## Ba3TeS2 in P-3m1, (10-10) surface, outermost layer Ba (out of BaS), subsurface S (out of BaS) and BaTe, from the bulk band edges
HSE06 results
CBM depth below vacuum: 0.4 eV